[r2SCAN] Sc2CuAuC [P4/mmm], at 4 GPa: mean atomic volume = 15 A^3/atom
[PBEsol] TaCuO3 [R-3c, rhombohedral]: shear modulus (VRH average) = 55.25 GPa, VRH-averaged elastic modulus E = 153.8 GPa, elastic stiffness constant C11 = 364.4 GPa, elastic stiffness constant C12 = 204.1 GPa, elastic stiffness constant C13 = 181.7 GPa
[PET-OMAD-S (machine-learned potential)] ScAuZnIn [F-43m]: lowest ω_opt(Γ) (< 0 if imaginary) = 96.37 1/cm
[PBEsol] WSe3 [Im-3, cubic]: mean atomic volume = 22 A^3/atom
[GW (G0W0 from HSE06)] chalcopyrite ZnGeAs2, ε_biax = +2.4% in the (110) plane: computed VBM–CBM gap = 0.9 eV; vs lab value: unstrained ZnGeAs2 (chalcopyrite, I-42d): band gap = 1.15 eV (300 K)
[BEEF-vdW] Sr4Cl3FAt4 [I-42m]: CBM effective mass = 0.25 m0
[r²SCAN+D3(BJ)-ATM] RbK2NaBr4 [P2/m], -1.5% biaxial strain in the (001) plane: lowest ω_opt(Γ) (< 0 if imaginary) = 38.18 1/cm, mean electronic dielectric constant ε_∞ = 2.539, long-wavelength refractive index n_∞ averaged over polarisation directions = 1.593
[HSE06] Zn2Cd2MgO5 [R3m, rhombohedral]: E_f = -1.5 eV/atom
[GFN1-xTB (tight binding)] CuPt8 [I4/mmm, tetragonal] (remark: without LO-TO splitting): top zone-centre optical mode = 142 1/cm
[r2SCAN] Sn4Ni3 [C2/m, monoclinic], P = 20 GPa: electronic DOS in a window of about ±0.2 eV centered on the Fermi energy = 0.325 states/eV per atom
[r2SCAN] ZnAuMg [Pm, monoclinic]: E_f = -0.3 eV/atom
[PET-MAD-S 1.6 (machine-learned potential)] SnZnPdSc [F-43m, cubic] (remark: without LO-TO splitting): top zone-centre optical mode = 205 1/cm